First-principles data

Crystal; Symmetry; System; Method; Remark; Result
Fe2ZnGa3Ge2; No. 14; -; r2SCAN; -; "modulus of elasticity in shear 73 GPa; E-modulus 181 GPa"
Na2NiH6; No. 225; -; r2SCAN; -; net magnetization 0.00 μB per atom
Mn2MoO5; No. 141; -; r2SCAN; -; net magnetization 0.00 μB per atom
orthorhombic lanthanum indium oxide; No. 62; -; HSE06; -; net magnetization 0.00 μB per atom
bismuth oxyselenide; No. 139; -; AFQMC on cohesion (with the RPA's size correction); -; "E_coh (AFQMC) 3.73 eV/atom; relative correlation contribution to the cohesive energy 71 %"
Mg5Rh(CN2)6; No. 12; -; r2SCAN; -; "largest local moment 0.61 Bohr magnetons; spontaneous magnetization 0.00 T; energy change from FM to the most stable non-FM ordering -9.5 meV per magnetic atom"
Zn3SnSe5; No. 156; -; r2SCAN+rVV10; -; volume 23.8 Å³ per atom
CaFe2O4-type BaGd2O4(302) surface; -; -; r2SCAN; -; surface energy σ 1.04 J m⁻²
CuMnOSe; No. 59; -; HSE06+D3; -; density 6.05 g/cm^3
Na2CaLaV4O10F2; No. 6; double counting: fixed, bands: r2scan, kelvin: 600; r2SCAN+DMFT at 600 K with a fixed double counting; -; percentage of magnetic-ion-derived states at the poorer edge of the DMFT gap Eg, reported as 0 if Eg is zero or set by a wide band 0.00 %
Cs2Ag3ZrF12; No. 5; -; r2SCAN; -; "stabilization energy of the most stable spin configuration found, collinear or not, relative to the trial's own configuration 0.0 meV per magnetic atom; noncollinear stabilization energy with the crystal structure held fixed 0.0 meV per magnetic atom; noncollinear (NCL) energy gain ΔE vs. the lowest collinear (CL) state 0.0 meV per magnetic atom; noncoplanar stabilization energy relative to the most stable coplanar or collinear spin configuration 0.0 meV per magnetic atom; stabilization energy of the lowest collinear or noncollinear state relative to the ferromagnet 61 meV per magnetic atom; net magnetization after relaxing the spin orientations 0.00 T"
Nb3CrFe3Co3Ge2; No. 156; -; r2SCAN; -; ΔEf -0.17 eV/atom
Na3Li2Fe3Zr4O15; No. 189; -; r2SCAN; -; "net magnetization after relaxing the spin orientations 0.00 T; net magnetization per magnetic atom after relaxation of the spin directions 0.00 Bohr magnetons"
MgInAsTe; No. 31; light: sun, lifetime: 1, gap: HSE06, bands: semilocal; AMSET (on r2SCAN's bands); -; "electron mobility in the cell 645.2 cm²/(V s); hole mobility in the cell 61.1 cm²/(V s)"
TiNb4Te2S6; No. 194; -; PBEsol; -; "density 5.95 g/cm^3; Fermi-level density of states 0.25 per eV per atom"
Al2NbO5; P-1; -; r2SCAN+rVV10; -; calculated lowest direct bandgap 0.60 eV
LuZrO3F; No. 7; -; r2SCAN; -; ΔEf -3.88 eV/atom
Mn3Ir; Cmcm; -; r2SCAN; -; volume 14.0 Å³ per atom
Ti2VGa; No. 63; bands: pbesol; PBEsol+Gutzwiller; -; "mass enhancement in the Gutzwiller approximation 1.12; Sommerfeld constant per mole of formula units from the Gutzwiller method 12.7 mJ/(mol K²); r.m.s. on-site magnetic moment per Cartesian component at the largest-moment site (Gutzwiller method) 1.80 Bohr magnetons"
CoPd5Si2; P21/m; -; r2SCAN; the magnetic order is undecided; net magnetization 0.22 μB per atom
strontium magnesium tetrafluoride; No. 36; -; HSE06; -; calculated lowest direct bandgap 9.15 eV
MoRh8; No. 139; -; r2SCAN; -; "modulus of elasticity in shear 161 GPa; E-modulus 406 GPa"
Ca3IrO5; No. 58; -; r2SCAN+rVV10; -; calculated lowest direct bandgap 0.34 eV
Ti3Mn3GaSi2; No. 189; -; PBEsol; -; K0 192 GPa